Calculated properties

Calculations on the (010) surface of CoCu4Al5 [C2/m] (8.0 Å film) with HSE yield an electron work function of 4.70 eV.

Calculations on LaPt4In [F-43m] with BEEF-vdW yield a calculated band gap of 0.00 eV.

With MACE-MPA-0+D3(BJ) (machine-learned potential), we obtain for the (010) surface plane of ordered Hg0.4Zn0.6Se0.8Te0.2 [R3m] (thickness t = 4.2 Å) an E_surf of 0.33 J/m^2.

With r²SCAN, we obtain for TiNbMoAl intermetallic [P4mm] a length of lattice vector a of 3.269 Å and a c-axis lattice parameter of 6.141 Å.

With HSE, we obtain for Pb5CdS6 [P-3m1] a length of lattice vector a of 4.159 Å, a c-axis lattice parameter of 20.37 Å, a mass density of 7.296 g/cc, an average nearest-neighbor distance of 2.926 Å and a minimum distance between any two atoms of 2.797 Å.

Calculations on CaPd2In7 intermetallic [I4/mmm] with r2SCAN+SOC (remark: doubtful: it includes the strain energy of another functional's geometry) yield an E_f of -0.47 eV atom⁻¹.

Calculations on a V(Ga)⁰ center (next to 4 P) in ordered GaP0.375As0.25Sb0.375 [P3m1] (48-atom supercell, referenced to the pure elements) with r2SCAN+rVV10 yield a ΔEf of 4.18 eV.

With HSE, we obtain for the (110) surface plane of manganese rhodium telluride (MnRhTe) [F-43m] (thickness t = 4.3 Å) a calculated band gap of 0.00 eV.

With GAM, we obtain for a V(Sn)⁰ center in cadmium tin selenide (Cd5Sn3Se8) [R-3m] (calculated in a cell of 32 atoms) an electronic density of states near the Fermi level (within about 0.4 eV) of 0.220 states/eV per atom.

With GGA-PBEsol, we obtain for a (10-10)-oriented film of yttrium nickel germanide (YNi2Ge) (thickness ≈ 10 Å, indices referred to the ordered cell, Pt substituted for the outermost Ni) an electron work function of 3.80 eV.

Calculations on a v(Si)⁰ center in V2CSi [P63/mmc] (calculated in a cell of 32 atoms) with TM yield an electronic density of states near the Fermi level (within about 0.4 eV) of 0.578 states/eV per atom.

With PET-OMAD-S (machine-learned potential), we obtain for the (110) surface of Ba8Pt3Pd2 [C2/m] (15.3 Å film) an E_surf of 0.34 J/m^2.